Computed values

Formula	Symmetry	Case	Functional	Remark	Result
AgCl(s)	Fm-3m	etch reaction AgCl(s) + NH3(g) → AgCl(NH3)(g)	r2SCAN+rVV10	-	overall reaction energy per atom removed 1.03 eV
aqueous [Ta(CHO2)(OH)4(H2O)]	-	distorted octahedral, singlet, ligand bound by 1 carboxyl O; ligand, in any protonation state: formate	B3LYP-D4/C-PCM with no outer waters	-	internuclear distance between the most positively charged H and the O bonded to it 0.971 Å; vibrational zero-point energy 261.3 kJ mol⁻¹; coordination number of tantalum 6
gaseous ZrClBr⁻	-	doublet, anion of: bromochlorozirconium	ωB97X-D3(BJ)	a ground state's spin is unsure	zero-point energy correction 0.040 eV
amorphous SiO2 with 4.1 OH per nm²	-	reaction O-H* + RuO4 → O-RuO3(OH)* at a full inhibitor layer of trimethoxy(phenyl)silane (bound by SiPh(OMe)3 + H* → SiC8H11O2* + CH4O; 2.1 per nm²), less one molecule per cell,, 1.45 nm² cell, gas at 10 Pa	transition-state theory on rev-vdW-DF2//r2SCAN+rVV10	not checked against measurements; a lower path may exist; one patch of a glass that a learned potential made; the product can fall back, so it assumes a further step that takes 1 s; the reference layer relaxed to a lower form; the slab has a lower form; with estimated vibrations	log10(net TOF / s⁻¹) at 150 °C, without competing reactions -24.2; log10(net TOF / s⁻¹) at 250 °C, without competing reactions -21.9; log10(net TOF / s⁻¹) at 350 °C, without competing reactions -20.3
gas-phase dissociation Te(vinyl) → Te + C2H3	-	-	B2GP-PLYP-D3(BJ)//ωB97X-D3(BJ)	not checked against measurements	0 K bond dissociation energy 2.64 eV
(102)[010] symmetric tilt grain boundary in WSi$_{2}$ with the C11b structure	-	-	RPBE	not checked against measurements; a lower structure may exist	work of separation into two free surfaces 2.56 J m⁻²
monoclinic hafnium dioxide	P2$_{1}$/c, no. 14	C interstitial, overall spin moment 0 μB when the defect charge is +4, 1 μB when it is +3, metastable arrangement when it is +3	HSE	one charge is never the lowest (negative U); such energies were too low in their lab check	vertical photoionization energy for electron emission from charge state +3 2.46 eV
gas-phase reaction NHNH → NHN + H	-	-	a collision-limit estimate on PBE0-D3(BJ) with Lindemann falloff	not checked against measurements	lg(k$_{upper}$ / s⁻¹) at 300 °C, 100 Pa of N$_{2}$ -12.3
Nb$_{5}$Sb$_{4}$	I4/m, no. 87	r²SCAN geometry	r²SCAN	-	ballistic conductance per unit area across the (001) plane 0.339 ×10¹⁵ S/m²; ballistic conductance per unit area across the (100) plane 0.288 ×10¹⁵ S/m²; ballistic conductance per unit area across the (110) plane 0.262 ×10¹⁵ S/m²; ballistic conductance per unit area across the (101) plane 0.334 ×10¹⁵ S/m²; ballistic conductance per unit area across the (111) plane 0.330 ×10¹⁵ S/m²
gaseous tert-butylamine (tBuNH2)	-	C atom (bonded to N and 3 C), isolated molecule	r2SCAN on r2SCAN+rVV10 geometries	-	net Bader charge of the carbon atom in the ground state 0.42 e; Bader charge on core-ionised C, counting the hole's positive charge -0.70 e
rutile TiO2 with 1 Hf for Ti in 16 formula units	-	stress-free, space group Fmmm, the ideal rutile cell's axes a ≤ b	r2SCAN+rVV10	not checked against measurements; functionals disagree on whether it's polar; undoped rutile TiO2 comes out much too soft; includes local shifts around the defects	ionic polarization calculated from formal charges 0.0 μC cm⁻²
(0001) surface of β-Si$_{3}$N$_{4}$ with NH$_{2}$ and NH coverages of 6.0 and 6.0 nm⁻²	-	C atom (in C7H9Ru; bonded to 2 H and 2 C) of the adsorbed product of the step N-H* + Ru(EtCp)2 → N-Ru(EtCp)* + EtCpH, coverage 0.67 × 10¹⁴ cm⁻²	PBEsol ΔSCF on r2SCAN+rVV10 geometries	not checked against measurements; the product may have lower forms	core-level C 1s binding-energy shift (relative to C bonded to 2 H and 2 C in gaseous Ru(EtCp)2) -1.12 eV
(111) surface of silicon with one H atop every top-layer Si atom	-	etch step (*Si)2Si(OH)2 + HF(g) → (*Si)SiF(OH)2 + *SiH (HF breaking the Si-Si back bond; once the site has reacted with 1 H2O), periodic surface cell, 1.15 nm² in area	r2SCAN+rVV10	-	equilibrium length of the newly formed Si-F bond in the optimized product structure 1.60 Å; equilibrium length of the newly formed Si-H bond in the optimized product structure 1.48 Å
amorphous InGaZnO4 of low density (5.53 g/cm³)	-	Zn atom (bonded to 4 O; to 5 O without the defect; 2.18 Å from the defect) at an O vacancy (charge 0; the missing O was bonded to 1 In, 1 Ga and 2 Zn; nearest metals In at 1.9 Å, Zn at 2.0 Å, Zn at 2.2 Å, Ga at 2.3 Å and Zn at 3.6 Å)	LAK on r2SCAN geometries	such values missed their lab check; a learned potential made the glass; the sign means little, as η is near 1	C_Q(⁶⁷Zn) -14.7 MHz
amorphous Ta2O5 with 4.7 OH per nm²	-	(cyclopentadienyl)trimethoxohafnium adsorbed, 1.27 nm² cell	HSE06-D3(BJ)//r2SCAN+rVV10	not checked against measurements; includes a rearrangement of the surface; one patch of a glass that a learned potential made; the slab has a lower form	molecular adsorption energy, E(surface + molecule) − E(surface) − E(molecule) -2.35 eV
gaseous SiCpF3	-	name: (cyclopentadienyl)trifluorosilane	ωB97M-V//ωB97X-D3(BJ)	not checked against measurements; the ion is at best metastable	adiabatic electron affinity EA_ad -0.33 eV; anion VDE 2.03 eV